DFT results

HfTaGe in No. 69
functional: DFT-LDA
DOS within ~0.2 eV of E_F: 0.518 states/eV per atom

CaZn3 in Pm-3m
functional: HSEsol
DOS within ~0.2 eV of E_F: 0.421 states/eV per atom
average Fermi velocity: 9.048 10⁵ m/s

NiGe in P4/nmm, -1.5% biaxial strain in the (110) plane
functional: HSE06 hybrid DFT
DOS within ~0.2 eV of E_F: 0.228 states/eV per atom
average Fermi velocity: 7.922 10⁵ m/s
E_strained − E_unstrained: 7.069 meV per atom
avg. in-plane stress (+ = tension): -6.139 GPa

Mg2AlSi in No. 38, on the lattice of Mg2GaSi
functional: r²SCAN+D3(BJ)
DOS within ~0.2 eV of E_F: 0.208 states/eV per atom
average Fermi velocity: 8.750 10⁵ m/s
Drude plasma energy ħω_p averaged over directions: 4.985 eV
directionally averaged resistivity–mean free path product: 19.55 10⁻¹⁶ Ω m²

TaIr2Cu in No. 123
functional: SCAN
DOS within ~0.2 eV of E_F: 0.209 states/eV per atom
average Fermi velocity: 5.266 10⁵ m/s

Hf2ZrVN4 in No. 47
functional: DFT (PBEsol)
DOS within ~0.2 eV of E_F: 0.441 states/eV per atom
near-E_F spin polarization: 18.77 %
G_Hill: 160.6 GPa
VRH Young's modulus: 401.8 GPa
maximum local spin moment: 1.029 μ_B
ν (Hill average): 0.251

Pd3Ge in Pm-3m, on the lattice of Pd3Sn
functional: DFT (PBEsol)
DOS within ~0.2 eV of E_F: 0.352 states/eV per atom
average Fermi velocity: 2.115 10⁵ m/s

FeRhCoSi in No. 216, -1% uniaxial strain along [001]
functional: HSE06 hybrid DFT
DOS within ~0.2 eV of E_F: 0.126 states/eV per atom
near-E_F spin polarization: 92.58 %
maximum local spin moment: 3.550 μ_B
E_strained − E_unstrained: 0.663 meV per atom
uniaxial stress σ (positive in tension): -1.914 GPa